Computed values

Compound; Space group; Theory; ΔEf [eV per atom]
tetragonal Sc29Ta8Ag38Al5; #121; DFT-r2SCAN; -0.23
Ag4ZnS3; P1; r2SCAN+rVV10; -0.29